DFT results

amorphous phase of InGaZnO<sub>4</sub> (3 K/ps quench), Zn atom (bonded to 4 O; 3.28 Å from the defect) at an O vacancy holding two H (charge +2; as one H on metal and a hydroxyl; the missing O was bonded to 2 In and 1 Zn; nearest metals In at 2.1 Å, Zn at 2.1 Å, In at 2.2 Å, Ga at 2.9 Å and Zn at 3.4 Å) by r2SCAN meta-GGA (remark: not checked against measurements; a learned potential made the glass; without the cell's charged background, about 0.2 eV higher per unit of positive charge; with the core hole its sign may differ) -> initial-state Zn 1s binding-energy shift (relative to its element's mean in the defect-free film) -0.11 eV, initial-state Zn 1s binding-energy shift (relative to the same atom without the defect) 0.02 eV
α-quartz SiO2(10-10) with 7.6 vicinal silanols per nm², etch step (*O)3Si(OH) + HF(g) + NH3(g) → (*O)2SiF(OH) + *OH + NH3(g) (HF breaking the Si-O back bond, with NH3 as the proton's relay), 1.31 nm² cell by HSE06-D3(BJ)//r²SCAN+rVV10 with a ωB97M-V cluster correction (remark: not checked against measurements; a better way to the gas may need less) -> desorption energy of the gaseous product 0.49 eV
clean Ru(0001) surface, reaction [C5H14NSi]* + AlMe3 → Me* + [C5H14NSi]AlMe2* (AlMe3 = trimethylaluminium) at a full inhibitor layer of (dimethylamino)trimethylsilane (bound by SiMe3(NMe2) → SiC5H14N* + ½ H2; 1.9 per nm²), 1.57 nm² cell by r²SCAN+rVV10 (remark: not checked against measurements; an unconfirmed saddle) -> transition-state energy (relative to the separated reactants) 0.66 eV, activation barrier (from the adsorbed state) 1.43 eV
clean Si(001)-2x1 with its in-plane lattice constant changed by −3.0%, reaction AsH3(g) → AsH2* + H* (dissociative adsorption) at the two atoms of one dimer (bare Si and bare Si), 2.22 nm² cell by r²SCAN+rVV10 (remark: not checked against measurements) -> adsorption energy before reaction (negative if bound) -1.02 eV, reaction energy (from the separated reactants to the product) -2.46 eV
freestanding (101)-oriented ZrO<sub>2</sub> thin film 8 cation layers thick, cut from the ferroelectric orthorhombic Pca2_1 phase, polar axis c, with 1 × (3 O replaced by 2 N) on each face per 37 Å² cell, faces named by its polarization as cut by r²SCAN+rVV10 (remark: not checked against measurements; the film left that phase as it relaxed, and what it became depends on the search) -> spacing between cation layers 7 and 8 (counted from the polarization's positive face) 1.391 Å
Ge–O bond cleavage in GeCl<sub>3</sub>-OGeH<sub>3</sub> (a cluster model of GeO<sub>2</sub>) by H<sub>3</sub>PO<sub>4</sub> in aqueous solution, 3 further explicit waters, etchant at 1 mol/L, associative path by r²SCAN-D4/SMD//B3LYP-D4 (remark: this method missed its lab check) -> Gibbs energy of the product complex relative to the separated reactants (25 °C) 24.1 kJ/mol
a free-standing (001) film of 4 cation layers cut from polar orthorhombic (Pca21) HfO2, polar axis c, bare, faces named by its polarization as cut by r²SCAN+rVV10 (remark: not checked against measurements; the film left that phase as it relaxed, and what it became depends on the search) -> mean bond length in cation layer 1 (counted from the polarization's positive face) 2.047 Å, mean bond length in cation layer 2 (counted from the polarization's positive face) 2.090 Å, mean bond length in cation layer 3 (counted from the polarization's positive face) 2.090 Å, mean bond length in cation layer 4 (counted from the polarization's positive face) 2.047 Å